O vacancy near the amorphous Al2O3/amorphous In3GaZn2O8 interface, z = 4.2 Å into a-In3GaZn2O8 (z = 0 at interface 2), bonding neighbors: 3 In
functional: HISS
remark: one site in one model; one charge is only metastable; the glass itself may hold the carrier; the defect moves or rebonds away from this site; not converged with the cell's size; a lower structure may be missing; the same calculation in HSE06 missed its lab check
transition level above valence band of amorphous In3GaZn2O8 (+2/0): 3.45 eV

an O vacancy with added 2 H near the interface of amorphous HfO2 on amorphous In3GaZn2O8, 6.4 Å into the amorphous In3GaZn2O8 from interface 1
functional: HSE06 hybrid DFT
remark: one site in one model; one charge is only metastable; the glass itself may hold the carrier; the passivant doesn't stay bonded at the defect; this method missed its lab check
transition level above valence band of amorphous In3GaZn2O8 (+4/+2): 2.54 eV